{"compound": "Cl substituting for Si at the Σ3 (112)[1-10] symmetric tilt grain boundary in fluorite CoSi2", "system": "one solute atom per 1.04 nm²", "method": "DFT-r2SCAN", "remark": "not checked against measurements; the fracture surfaces are metastable", "solute-induced change in the work of separation per solute atom in the Rice-Wang model, lowest-energy site on either fracture surface (negative = embrittling) [eV]": -3.42, "segregation-induced change in ideal work of fracture per unit area, solute at its most stable site on either fracture surface [J m⁻²]": -0.53, "surface segregation energy from a substitutional site in bulk CoSi2, solute at its most stable site on either fracture surface (negative if bound) [eV]": -4.59}